Calculated properties

- InZnAgSe₃ (space group Cm, No. 8), sodium interstitial defect: a hydrogen-like model (on r²SCAN+rVV10's band mass) (remark: a hydrogen-like estimate) donor CTL below the CB minimum 0.01 eV, deepest defect energy level (above the VBM or below the CBM, whichever is closer) 0.01 eV
- wadsleyite (magnesium orthosilicate), arsenic incorporated on the silicon sublattice: r²SCAN, against HSE06's band edges donor CTL below the CB minimum 2.78 eV, acceptor level position above Ev 3.92 eV, deepest defect energy level (above the VBM or below the CBM, whichever is closer) 2.78 eV
- wurtzite gallium nitride, copper incorporated on the gallium sublattice: r²SCAN, against HSE06's band edges donor CTL below the CB minimum 2.51 eV, acceptor level position above Ev 1.51 eV, deepest defect energy level (above the VBM or below the CBM, whichever is closer) 1.51 eV
- CdI2-type SiS2 (space group P-3m1), interstitial Zn: a hydrogen-like model (on r²SCAN+rVV10's band mass) (remark: a hydrogen-like estimate) donor CTL below the CB minimum 0.06 eV, deepest defect energy level (above the VBM or below the CBM, whichever is closer) 0.23 eV
- NiAs-type MgTe (space group P63/mmc), In on Mg's site: r²SCAN+rVV10, against HSE06's band edges donor CTL below the CB minimum 0.74 eV, deepest defect energy level (above the VBM or below the CBM, whichever is closer) 0.74 eV, photon energy ħω_max at the maximum of the defect emission band 0.51 eV, classical capture barrier 0.26 eV
- Sr₆CaSnB₆O₁₈ (space group R3̄, No. 148), zinc interstitial defect: r²SCAN, against HSE06's band edges donor CTL below the CB minimum 2.51 eV, deepest defect energy level (above the VBM or below the CBM, whichever is closer) 2.51 eV
- CuCdGaS3 (space group Cm), Cr on Ga's site: r²SCAN, against HSE06's band edges donor CTL below the CB minimum 1.11 eV, acceptor level position above Ev 1.20 eV, deepest defect energy level (above the VBM or below the CBM, whichever is closer) 0.31 eV, photon energy ħω_max at the maximum of the defect emission band 0.94 eV, classical capture barrier 1.31 eV
- TiMgN₂ (space group R3̄m, No. 166), bismuth incorporated on the titanium sublattice: a hydrogen-like model (on r²SCAN's band mass) (remark: a hydrogen-like estimate) donor CTL below the CB minimum 0.00 eV, deepest defect energy level (above the VBM or below the CBM, whichever is closer) 0.00 eV